Calculated properties

Q: What does DFT (LDA) give for HgSnSe in Cmme (biaxially strained by +2% in the (001) plane)?
A: The cell volume per atom is 25.7 Å3/atom.